First-principles data

Crystal & Symmetry & System & Method & Remark & Result \\
\hline
Gd$_2$Si$_2$O$_7$ (gadolinium pyrosilicate) & C2/m, No. 12 & +1.5% biaxial strain in the (100) plane, other dimensions held & DD-RSH-CAM & - & largest on-site spin moment 6.986 Bohr magnetons \\
NbWMo$_4$ & Cmmm, No. 65 & - & DFT (r2SCAN) & - & total EPC strength λ 0.289; electron MFP at 300 K 16.17 nm \\
Cu2SiS2Te & Imm2 & at 12 GPa & hybrid DFT (HSE06) & - & calculated energy gap 1.58 eV \\
TiMoS$_4$ & R3m, No. 160 & -2.4% uniaxial strain along [1-100] & DFT (LDA) & - & V/N 16.8 Å³ per atom \\
In$_2$CS & I$\bar{4}$2d, No. 122 & - & DFT (PBEsol) & without LO-TO splitting & top zone-centre optical mode 616 cm^-1 \\
In$_4$GeSb$_2$S & I$\bar{4}$2m, No. 121 & - & hybrid DFT (HSE06) & - & heat of formation -0.23 eV per atom \\
KLiSe & P$\bar{6}$m2, No. 187 & on the lattice of KLiS & QSGW & - & calculated smallest direct gap 4.794 eV \\
PbCd$_3$Se$_2$Te$_2$ & Cm, No. 8 & - & DFT (r2SCAN) & - & incompressibility 56 GPa \\
Fe3GaSi2 & P6/mmm & - & DFT (r2SCAN) & - & V/N 13.5 Å³ per atom \\
wolframite-type nickel molybdate & P2/c, No. 13 & +2.4% uniaxial strain along [100] & hybrid DFT (HSE06) & not the ground state & lattice constant a 4.714 angstrom; lattice parameter b 5.637 angstrom; length of lattice vector c 4.822 angstrom; D$_{calc}$ 5.666 g/cm³; average nearest-neighbour interatomic distance 1.851 angstrom; min. O–1NN distance 1.772 angstrom \\
ScNi$_4$Au & F$\bar{4}$3m, No. 216 & +3.6% uniaxial strain along [111], other dimensions held & DFT (r2SCAN) & - & average nearest-neighbour interatomic distance 2.532 angstrom; min. Au–1NN distance 2.805 angstrom; largest Au–ligand distance in the first coordination shell 3.013 angstrom \\
TiVMoCu & F$\bar{4}$3m, No. 216 & - & hybrid DFT (HSE06) & doubtful: it includes the strain energy of another functional's geometry & heat of formation 0.06 eV per atom \\
TaSi2 & Cmcm & - & hybrid DFT (HSE06) & - & lowest zone-center optical phonon frequency (negative if imaginary) 70.52 cm^-1 \\
Nb$_2$Cu & P4/nmm, No. 129 & - & DFT (PBEsol) & - & lattice constant a 3.242 angstrom; length of lattice vector c 8.957 angstrom; D$_{calc}$ 8.797 g/cm³; average nearest-neighbour interatomic distance 2.682 angstrom; mean separation ⟨d⟩ between copper and its 9 closest neighbors 2.650 angstrom \\
Ba$_3$SrNb$_2$O$_9$ & P$\bar{3}$m1, No. 164 & +3% uniaxial strain along [11-20] & DFT (r2SCAN) & - & lowest zone-center optical phonon frequency (negative if imaginary) -104.4 cm^-1; mean high-frequency relative permittivity 4.248; n$_∞$ (orientational average) 2.061 \\
B1 silicon carbide & - & - & non-SCC DFTB (tight binding) & - & relative energy vs. the P63mc polymorph 892.5 meV atom⁻¹ \\